Computed values

[PBE0-D3(BJ)//ωB97X-D3(BJ)] gaseous Ti(OtBu)⁻, triplet, anion of: (tert-butoxo)titanium (remark: the singlet is spin-contaminated, so the true gap is probably about twice this): singlet energy relative to the triplet (without ZPE) = 0.38 eV
[B2GP-PLYP-D3(BJ)//ωB97X-D3(BJ)] gaseous ZrClBr2⁻, triplet, anion of: dibromochlorozirconium (remark: the singlet is spin-contaminated, so the true gap may differ much; a ground state's spin is unsure): singlet energy relative to the triplet (without ZPE) = 0.02 eV
[PBE0-D3(BJ)//ωB97X-D3(BJ)] gaseous SOBr⁻, triplet, anion of: bromooxosulfur (remark: a ground state's spin is unsure): singlet energy relative to the triplet (without ZPE) = 0.13 eV
[PBE0-D3(BJ)//ωB97X-D3(BJ)] gaseous CoCp(CO)(NH3), name: ammine(carbonyl)(cyclopentadienyl)cobalt (remark: a ground state's spin is unsure): singlet energy relative to the triplet (without ZPE) = 0.14 eV
[r²SCAN-D4//ωB97X-D3(BJ)] gaseous W(OMe)3⁻, triplet, anion of: trimethoxotungsten: singlet energy relative to the triplet (without ZPE) = 0.43 eV
[B2GP-PLYP-D3(BJ)//ωB97X-D3(BJ)] gaseous TaBr4⁻, triplet, anion of: tantalum tetrabromide (remark: the singlet is spin-contaminated, so the true gap is probably about twice this): singlet energy relative to the triplet (without ZPE) = 0.29 eV
[PBE0-D3(BJ)//ωB97X-D3(BJ)] gaseous V(O)H2⁺, triplet, rearranged, cation of: dihydridooxovanadium (remark: the singlet is spin-contaminated, so the true gap is probably about twice this): singlet energy relative to the triplet (without ZPE) = 0.33 eV
[PBE0-D3(BJ)//ωB97X-D3(BJ)] gaseous IrCl2Br2⁻, triplet, anion of: dibromodichloroiridium (remark: the singlet is spin-contaminated, so the true gap is probably about twice this): singlet energy relative to the triplet (without ZPE) = 0.26 eV
[B2GP-PLYP-D3(BJ)//ωB97X-D3(BJ)] gaseous Ni(MeCp)2, name: bis(methylcyclopentadienyl)nickel (remark: the singlet is spin-contaminated, so the true gap is probably about twice this): singlet energy relative to the triplet (without ZPE) = 0.41 eV
[B2GP-PLYP-D3(BJ)//ωB97X-D3(BJ)] gaseous Zr(OEt)⁺, triplet, cation of: ethoxozirconium (remark: the singlet is spin-contaminated, so the true gap is probably about twice this): singlet energy relative to the triplet (without ZPE) = 0.22 eV